Calculated properties

In the lab, F4KMn (phase not stated) shows an ordered moment of 2.83 μB (for Mn, 1.5 K, neutron powder diffraction). Within r2SCAN meta-GGA, F₄KMn [C2/c, No. 15] (remark: the magnetic order is undecided) is found to have a highest magnetic moment on any atom of 3.21 μ_B, a magnetisation μ_0M of 0.54 T and a lowest energy among non-FM spin configurations, referenced to FM of 0.0 meV per magnetic atom.